We ran harmonic transition-state theory on RPBE//rev-vdW-DF2 on the reaction Ru(cymene)(chd)* → Ru(cyclo[CH2CHCHCHCHCH])(cymene)* + H* on Ru(0001) precovered with 0.6 cymene per nm² (1.59 nm² cell, chd: 1,3-cyclohexadiene, cymene: p-cymene) (remark: may be too fast, as any rise to the separated fragments isn't counted; the reactant is unbound in this method, so this means little) and found that its decadic logarithm of the forward rate coefficient in s⁻¹ at 200 °C is 13.0, its decadic logarithm of the forward rate coefficient in s⁻¹ at 300 °C is 13.1 and its decadic logarithm of the forward rate coefficient in s⁻¹ at 400 °C is 13.1.
When CaZrO$_3$ perovskite (epitaxial (110) film, in-plane biaxial strain of +2%, orthorhombic Pnma, pseudocubic a ≤ b, monodomain, 0 K, strain held fixed) is calculated with r²SCAN+rVV10 with PBEsol's Born charges and ε∞ (remark: not checked against measurements), the out-of-plane differential permittivity averaged over fields from −1 to +1 MV/cm is 29.9, the out-of-plane induced polarization at 1 MV/cm is 2.56 μC/cm2 and the out-of-plane W$_{st}$ at 1 MV/cm is 1.28 J/cm³.
We ran PBEsol + Boltzmann transport with a constant relaxation time on RhBi2 in P21/c (r2SCAN structure, axes b < a < c) (remark: the same calculation in r2SCAN missed its lab check on Hall coefficients for a constant mean free path; so anisotropic that a polycrystal's value can lie far from the mean) and found that its direction-averaged initial slope dρ_H/dB of the ordinary Hall resistivity at 295 K (negative if electron-like) is 0.347 ×10⁻¹⁰ m³/C.
When anatase TiO2 with 2 Y for Ti and 1 O vacancy in 12 formula units (lowest arrangement found, stress-free, space group P1, the ideal anatase cell's axes a ≤ b) is calculated with DFT (PBEsol) (remark: not checked against measurements), the lattice parameter a is 3.786 Å, the cell parameter along the b axis is 3.884 Å, the unit-cell edge length c is 10.018 Å, the formula unit volume V$_{fu}$ is 36.82 Å3 and the largest absolute difference between a cell angle and 90° is 0.4 deg.
We ran transition-state theory on optB88-vdW//r²SCAN+rVV10 on the reaction O-H* + Hf(NMe2)4 → O-Hf(NMe2)3* + HNMe2 (Hf(NMe2)4 = tetrakis(dimethylamido)hafnium) at a full inhibitor layer of aniline (bound by aniline + OH* → C6H6N* + H2O; 4.5 per nm²) on non-crystalline Al$_2$O$_3$ with 7.2 surface OH groups per square nanometer (1.11 nm² slab cell, gas phase at 10 Pa) (remark: not checked against measurements; from a constrained structure, not a true saddle; one patch of a glass that a learned potential made; the slab has a lower form; with estimated vibrations) and found that its log10 of the first-order rate constant for reaction of the adsorbed species, in s⁻¹, at 250 °C is -90.4.
When the nitrogen-hydrogen pair (N$_{\mathrm{i}}$–H$_{\mathrm{i}}$) in monoclinic HfO$_2$ (charge +1, spin 1/2, about C1 symmetry, nucleus: Hf with 7 O at 2.05 to 2.33 Å and 1 N at 2.18 Å, 2.18 Å from the atom with the most spin) is calculated with r²SCAN on HSE06 geometries (remark: this charge is never the stable one), the Voronoi atomic spin population ρ is -0.006 electrons.
We ran optB88-vdW//rev-vdW-DF2 on the reaction MoO2(NH)Br2* + H* → MoO2(NH)Br* + HBr* on Mo/N-terminated β-Mo2N(001) (remark: this method puts whole depositions too far uphill; the program warned about an electronic state) and found that its reaction energy with each species adsorbed separately is 0.82 eV.
When the reaction Ni(cyclo[C(CHCH3)CHCHCHCH])* → Ni* + cyclo[C(CHCH3)CHCHCHCH]* on Ni/Si-terminated NiSi(111) is calculated with RPBE//rev-vdW-DF2 (remark: the saddle has no imaginary mode on a rigid slab; the surface itself rearranges; the saddle is mainly another motion than the bond's breaking), the energy barrier for the surface reaction from the adsorbed initial state is 1.18 eV.